Computed values

## tetragonal La2OsO5 [I4/m]
PBE results
density: 7.43 g/cm³
energy above competing phases: -30 meV/atom
cohesive energy: 6.66 eV/atom

## tetragonal Ta3Co2Ni4Ga3 [I4/mmm], spin polarisation off
r2SCAN results
shear modulus: 31 GPa
Young's modulus: 89 GPa